formula	space group	system	functional	remark	result	experiment
FeAl	Imma	+3% biaxial strain in the (001) plane	r2SCAN	-	net magnetization 1.14 μ_B/atom	-
NbW	No. 131	-	SCAN+rVV10	-	volume per atom 16.8 Å³ per atom	-
GaNiFeMn	No. 216	at 10 GPa	LDA	-	density of states within about 0.2 eV of the Fermi energy 0.747 states/eV per atom; mean Fermi velocity ⟨v$_F$⟩ 1.468 10⁵ m/s; spin polarization near the Fermi level 69.39 %; largest local spin magnetic moment μ$_{spin}$ 2.571 Bohr magnetons	-
InAu$_5$	No. 189	-	r2SCAN	-	density of states within about 0.2 eV of the Fermi energy 0.292 states/eV per atom; ħω_p (directional average) 7.833 eV; in-plane Drude plasma frequency 7.332 eV; unscreened plasma frequency along c 8.750 eV; directionally averaged resistivity–mean free path product 10.30 10⁻¹⁶ Ω m²; basal-plane ρλ 11.37 10⁻¹⁶ Ω m²	-
ScSb2Se2S2Br	C2/m	+1% uniaxial strain along [010]	HSE06+D3(BJ)	-	calculated direct band gap 1.821 eV; strain energy per atom 0.619 meV per atom; uniaxial tensile stress (negative in compression) 0.823 GPa	-
Zn$_3$BeSe$_4$	No. 6	+1.6% biaxial strain in the (010) plane	r2SCAN	-	volume per atom 21.7 Å³ per atom	-
Sn$_2$BaN$_2$	No. 166	-	SevenNet-l3i5+D3(BJ) (machine-learned potential)	-	wavenumber of the lowest-lying optical phonon at the Brillouin zone centre (negative if imaginary) 47.78 cm^-1	-
InCu$_2$Mg$_3$	No. 123	+1.5% biaxial strain in the (001) plane, other dimensions held	PET-MAD-S 1.6 (machine-learned potential)	-	wavenumber of the lowest-lying optical phonon at the Brillouin zone centre (negative if imaginary) 64.57 cm^-1	-
Ni$_2$TaTiSi$_2$	No. 38	-	r2SCAN	-	wavenumber of the lowest-lying optical phonon at the Brillouin zone centre (negative if imaginary) 110.3 cm^-1	-
Hf2ZrPb3	Cmmm	-	HSE06	-	density of states within about 0.2 eV of the Fermi energy 0.299 states/eV per atom; G$_{Hill}$ 40.33 GPa; VRH-averaged elastic modulus E 106.1 GPa; Poisson's ratio (Voigt–Reuss–Hill average) 0.316; longitudinal acoustic velocity (polycrystalline average) 3.451 km s⁻¹; transverse elastic wave velocity in the polycrystal 1.791 km s⁻¹	-
VHfSe$_2$Te$_2$	No. 187	on the lattice of HfMoSe2Te2	optB88-vdW	-	net magnetization 0.18 μ_B/atom	-
Zr3ScAu4	I4mm	-	HSE06	-	incompressibility 126 GPa	-
2H-MoTe$_2$	-	-2% biaxial strain in the (0001) plane	BEEF-vdW	-	strain energy per atom 9.695 meV per atom; avg. in-plane stress (+ = tension) -2.892 GPa	-
Y$_2$O$_3$	No. 60	at 15 GPa	PBEsol	-	static relative permittivity 17.5	Y2O3 (Ia-3): static permittivity 15 (gate dielectric)
PtZn3	Pmm2	-	r2SCAN	-	volume per atom 14.1 Å³ per atom	-
Cd$_4$MgS$_2$Se$_3$	No. 160	-	r2SCAN+rVV10	-	volume per atom 26.5 Å³ per atom	-
TaW3Mo4	Pmmm	-0.75% biaxial strain in the (100) plane	HISS	-	volume per atom 15.6 Å³ per atom	-
Al3BP2As2	Pmm2	-	r2SCAN	-	lattice constant a 3.741 Å; b-axis length 3.762 Å; lattice parameter c 10.96 Å; mass density 3.266 g/cm3; mean distance to the closest neighbouring atom 2.292 Å	-
LaFe2Ga2	I4/mmm	-	optPBE-vdW	-	formation enthalpy -0.26 eV atom⁻¹	-
Al$_4$Ag	No. 166	-	PET-OMAD-S (machine-learned potential)	-	wavenumber of the lowest-lying optical phonon at the Brillouin zone centre (negative if imaginary) 73.02 cm^-1	-
Zr3NbZn2	P4/mmm	-	PBEsol	-	basal-plane ρλ 8.476 10⁻¹⁶ Ω m²; ρλ product along [001] 20.76 10⁻¹⁶ Ω m²; Poisson's ratio (Voigt–Reuss–Hill average) 0.341; longitudinal acoustic velocity (polycrystalline average) 4.818 km s⁻¹; transverse elastic wave velocity in the polycrystal 2.366 km s⁻¹; Debye temperature from elastic constants 299.1 K	-
Cd$_2$OTe	No. 122	+1.5% biaxial strain in the (001) plane	PET-OMat-S (machine-learned potential)	-	volume per atom 24.9 Å³ per atom	-
Al$_3$YO$_6$	No. 146	+2.25% uniaxial strain along [0001], other dimensions held	PBEsol	-	static relative permittivity 14.3	-
BaPbSO6	P312	on the lattice of RaPbSO6	HISS+SOC	without LO-TO splitting	ω$_{max}$(Γ) 775 cm^-1	-
CuSiP2	I-42d	-	SCAN	doubtful: it includes the strain energy of another functional's geometry	formation enthalpy -0.17 eV atom⁻¹	-
MgInCu4	F-43m	-	WC	-	density of states within about 0.2 eV of the Fermi energy 0.456 states/eV per atom	-
Zn$_2$TiSi	No. 123	-	r2SCAN	-	density of states within about 0.2 eV of the Fermi energy 0.275 states/eV per atom; mean Fermi velocity ⟨v$_F$⟩ 6.665 10⁵ m/s	-
GaPt$_2$Fe$_2$	No. 12	-	optB86b-vdW	-	density of states within about 0.4 eV of the Fermi energy 0.775 states/eV per atom; spin polarization near the Fermi level -44.32 %; largest local spin magnetic moment μ$_{spin}$ 2.612 Bohr magnetons	-
In4Al2PSb5	P3m1	-	PET-OMat-S (machine-learned potential)	-	wavenumber of the lowest-lying optical phonon at the Brillouin zone centre (negative if imaginary) 22.34 cm^-1	-
Cu$_3$In	No. 187	-	PBEsol	-	ρλ product along [001] 8.821 10⁻¹⁶ Ω m²	-
Al$_5$InAsSb$_5$	No. 156	at 3 GPa	PET-OMat-S+D3(BJ) (machine-learned potential)	-	volume per atom 27.6 Å³ per atom	-
In3GaP3As	Cm	+2.4% biaxial strain in the (001) plane	HSE06	-	volume per atom 25.6 Å³ per atom	-